{"formula": "a-InGaZnO4 obtained at a quenching rate of 270 K ps⁻¹", "case": "In atom (neighbours O at 2.10, 2.16, 2.22, 2.23, 2.24 and 2.27 Å; nearest metal Zn at 3.10 Å; 5.0 Å from the defect) at an O vacancy (charge +1; the missing O was bonded to 2 In, 1 Ga and 1 Zn; nearest metals Ga at 1.9 Å, Zn at 2.0 Å, In at 2.2 Å, In at 2.3 Å and Ga at 3.7 Å)", "xc": "LAK on r2SCAN geometries", "remark": "a learned potential made the glass; it may ionize in a larger cell; this form is never the stable one in HSE06", "l = 0 component of the spin population in the atom's PAW augmentation sphere [electrons]": 0.007, "p-orbital spin population in the atom's PAW sphere [electrons]": 0.003, "on-site d spin population (PAW sphere) [electrons]": 0.001}
{"formula": "OH-covered 4H-SiC(0001) (one OH on each outermost Si)", "case": "etch step (*C)3Si(OH) + HCl(g) → (*C)3SiCl + H2O(g) (HCl replacing OH), 0.98 nm² cell", "xc": "rev-vdW-DF2//r2SCAN+rVV10", "remark": "not checked against measurements; on the hexagonally stacked one of this polytype's two terraces", "adsorption energy E_ads before reaction (negative = exothermic) [eV]": -0.30, "relative energy of the separated products (separated reactants = 0) [eV]": 0.37, "energy of the adsorbed products relative to the separated reactants [eV]": -0.09, "E_des of the gaseous product [eV]": 0.46}
{"formula": "the reaction Si2H6* → SiH3SiH2* + H* on Mo(110) precovered with 2.9 (CH3)3CN per nm²", "case": "1.75 nm² cell", "xc": "rev-vdW-DF2", "remark": "the saddle is mainly another motion than the bond's breaking", "Si-H separation at the saddle point for the dissociating bond [Å]": 1.49, "TS imaginary mode frequency with a frozen slab (absolute value) [1/cm]": 43, "q_ads(TS), net Bader charge [e]": -0.04, "change in forward activation energy on including zero-point energy [eV]": 0.00}
{"formula": "H-terminated Si(100)-(2×1) (one H per dimer atom)", "case": "band of the Si-H stretch of SiH bonded to three Si (4 modes per cell) at the reacting site before the step Si-H* + RuCp2 → Si-Ru(C5H5)* + CpH, 1.2 nm² cell", "xc": "rev-vdW-DF2", "harmonic vibrational frequency (intensity-weighted average) [1/cm]": 2082}
{"formula": "Ta(N(CH3)2)4(NH) adsorbed on N-terminated ε-TaN(10-11)", "xc": "rev-vdW-DF2", "remark": "some starts fell apart, so it may be short-lived", "Bader charge on the adsorbate (net) [e]": -0.73, "work-function difference between the surface with and without the adsorbate, one adsorbate per 1.96 nm² [eV]": -0.90, "wavenumber of the stiffest harmonic adsorbate mode [1/cm]": 3321}
{"formula": "perovskite SrTiO3 with 1 Sr replaced by La and 1 Ti by Sc in a supercell of 8 formula units", "case": "one quasi-random cell, stress-free, space group R3", "xc": "HSE06 on r2SCAN+rVV10 geometries", "remark": "not checked against measurements", "calculated bandgap [eV]": 3.72}
{"formula": "RhSi", "sg": "Pnma", "case": "Co on Rh's site", "xc": "r2SCAN + defect scattering theory", "remark": "not checked against measurements; only the initial slope, as a whole at.% may add far less; it's magnetic in only some functionals", "direction-averaged residual resistivity per atomic percent in the dilute limit [μΩ cm per at.%]": 47.6, "a-axis residual resistivity per atomic percent in the dilute limit [μΩ cm per at.%]": 95.4, "b-axis residual resistivity per atomic percent in the dilute limit [μΩ cm per at.%]": 16.4, "specific residual resistivity along the c axis (dilute limit) [μΩ cm per at.%]": 31.0}
{"formula": "OH-terminated amorphous HfO2 (6.7 OH nm⁻²)", "case": "reaction [C6H5N]H* + Hf(OtBu)4 → [C6H5N]Hf(OtBu)3* + tBuOH (Hf(OtBu)4 = tetrakis(tert-butoxo)hafnium) at a full inhibitor layer of aniline (bound by aniline + OH* → C6H6N* + H2O; 4.2 per nm²), 1.19 nm² cell", "xc": "ωB97M-V//r2SCAN+rVV10", "remark": "not checked against measurements; one patch of a glass that a learned potential made", "overall energy change of reaction from isolated reactants to isolated products [eV]": 1.88}
{"formula": "the reaction CH3C(CH)CH* → CH3CCH* + CH* on Al/Rh-terminated RhAl(110)", "xc": "optB88-vdW//rev-vdW-DF2", "remark": "not checked against measurements", "reaction energy for separately adsorbed reactants and products [eV]": 0.12}
{"formula": "(001)-oriented anatase TiO2 after surface hydroxylation (4.7 × 10¹⁴ terminal OH groups/cm²)", "case": "Zn atom (in C2H5Zn; bonded to C, and to 2 O of the surface) of the adsorbed product of the step O-H* + ZnEt2 → O-ZnEt* + C2H6, coverage 0.78 per nm²", "xc": "r2SCAN ΔSCF on r2SCAN+rVV10 geometries", "remark": "its lab check passed, but had no case like this; the real surface's full reconstruction is left out; its calibration, in a metal, may not carry over; the product may have lower forms", "Zn 2p3/2 XPS binding energy referred to the vacuum level of the surface before adsorption and calibrated to a single measured peak [eV]": 1027.39}
{"formula": "amorphous SiO2 (densified)", "case": "reaction Si-O + H2O → Si-OH + H-O of one molecule with one Si-O bond, at one 1.64 Å bond picked for a low product, with the attacked Si bonded to 4 O, and the leaving O to 2 Si at an angle of 123° to the bond", "xc": "r2SCAN+rVV10", "remark": "not checked against measurements; the glass is a bond-switching model", "E(pre-reaction complex) − E(empty glass) − E(free molecule) [eV]": -0.08}
{"formula": "isolated W adatom on Ta(110) with 25% Co in the top layer", "xc": "GGA-PBEsol", "remark": "the adatom is metastable, as it's lower once it enters or rearranges the surface; the added element's arrangement is assumed", "adatom–surface-atom exchange energy [eV]": -0.876}
{"formula": "freestanding (011)-oriented ZrO2 thin film 8 cation layers thick, cut from the ferroelectric orthorhombic Pca2_1 phase", "case": "polar axis c, 1×2 cell, with 1 × (OH⁻ added on the positive face and H⁺ added on the negative face) per 76 Å² cell", "xc": "r2SCAN+rVV10", "remark": "not checked against measurements", "⟨d_M–O⟩ for μ_2-O at the positive polar surface [Å]": 2.00, "mean QTAIM charge of O with 2 nearest-neighbour cations at the polarisation's positive face [e]": -1.26, "⟨d_M–O⟩ for μ_3-O at the positive polar surface [Å]": 2.14, "mean QTAIM charge of O with 3 nearest-neighbour cations at the polarisation's positive face [e]": -1.31, "⟨d_M–O⟩ for μ_4-O at the positive polar surface [Å]": 2.21, "mean QTAIM charge of O with 4 nearest-neighbour cations at the polarisation's positive face [e]": -1.36}
{"formula": "gaseous InMe2(vinyl)", "case": "name: dimethyl(vinyl)indium", "xc": "r2SCAN-D4//ωB97X-D3(BJ)", "remark": "not checked against measurements", "first vertical ionization energy [eV]": 8.67, "first adiabatic ionization energy [eV]": 7.85, "AEA [eV]": 0.47, "negative-ion vertical detachment energy [eV]": 1.14}
{"formula": "O adatom on Ir(111) precovered with 5.8 CO per nm²", "case": "1.03 nm² cell", "xc": "r2SCAN+rVV10//rev-vdW-DF2", "remark": "the same calculation in rev-vdW-DF2 missed its lab check on clean surfaces", "ΔE_f [H2O(g)/H2(g) reference] [eV]": 0.47, "change in adsorbate binding energy from the clean surface (positive = weakened, negative = strengthened) [eV]": 0.04}
{"formula": "wurtzite ZnO", "case": "(0001) film at -2% biaxial strain, single domain", "xc": "GGA-PBEsol", "remark": "not checked against measurements", "second-order elastic constant C11 [GPa]": 205, "second-order elastic constant C12 [GPa]": 132, "second-order elastic constant C13 [GPa]": 120, "second-order elastic constant C33 [GPa]": 257, "second-order elastic constant C44 [GPa]": 32}
{"formula": "ionizing collision of an electron with a free BCl2(NH2) molecule producing BCl(NH2) + Cl⁺ + 2e", "xc": "r2SCAN-D4//ωB97X-D3(BJ)", "remark": "not checked against measurements", "E_th (thermochemical, 0 K) [eV]": 18.06}
{"formula": "cleavage of adsorbed CH3O into adsorbed HCHO and one H adatom on the Si-terminated (021) face of TiSi2 in the C49 structure (lattice constants ordered a < c < b)", "xc": "harmonic transition-state theory on optB88-vdW//rev-vdW-DF2", "remark": "the same calculation in rev-vdW-DF2 missed its lab check on barriers", "log10 k_fwd (s⁻¹) at 200 °C": -4.9, "log10 k_fwd (s⁻¹) at 300 °C": -1.9, "log10 k_fwd (s⁻¹) at 400 °C": 0.1}
{"formula": "Ga on W's site in free-standing monolayer 2H-WS2", "xc": "dielectric-dependent range-separated hybrid r2SCAN", "equilibrium charge state at midgap [e]": 0.00, "upper end of the range of stable charges [e]": 1, "stable charge state, min. [e]": -2}
{"formula": "a free-standing (211) film of 5 cation layers cut from antipolar orthorhombic (Pbca) Hf0.5Zr0.5O2", "case": "indexed on a 10.0 × 5.2 × 5.1 Å cell, Hf and Zr in alternate planes, with 4 H2O taken up on each face per 90 Å² cell", "xc": "r2SCAN+rVV10", "remark": "not checked against measurements", "surface stress f_xx (x along the 7.29 Å cell edge, tensile > 0) [N/m]": 1.99, "surface stress τ transverse to the 7.29 Å unit-cell edge (τ > 0 tensile) [N/m]": 2.32, "magnitude of the surface stress f_xy (x along the 7.29 Å cell edge) [N/m]": 0.17}
{"formula": "gas-phase reaction GeMeCl3 → GeCl3 + Me", "xc": "a collision-limit estimate on r2SCAN-D4//PBE0-D3(BJ)", "remark": "not checked against measurements", "upper-limit estimate of log10(k_∞ / s⁻¹) at T = 200 °C": -14.6, "upper-limit estimate of log10(k_∞ / s⁻¹) at T = 300 °C": -8.9, "upper-limit estimate of log10(k_∞ / s⁻¹) at T = 400 °C": -4.8}
{"formula": "zinc-blende GaSb", "sg": "F-43m", "case": "interstitial B", "xc": "HSE06 hybrid DFT", "remark": "a lower state may be missing; the guest may have taken a host atom's site; this method missed its lab check", "q_max (stable charge states) [e]": 1}
{"formula": "a-In–Ga–Zn–O with cation ratio In:Ga:Zn = 2:1:3", "case": "O atom (bonded to 2 In and 1 Ga at 1.89 to 2.23 Å), defect-free, quenched sample 2", "xc": "r2SCAN meta-GGA", "remark": "such values missed their lab check; a learned potential made the glass", "¹⁷O QCC (C_Q) [MHz]": 4.96, "quadrupolar asymmetry": 0.67}
{"formula": "H-transfer step from adsorbed CH3C(C)OH to the Rh(111) surface, CH3C(C)OH* → CH3C(C)O* + H*", "xc": "r2SCAN+rVV10//rev-vdW-DF2", "remark": "not checked against measurements; the slab's lower magnetic state isn't used", "reaction energy for separately adsorbed reactants and products [eV]": -0.05}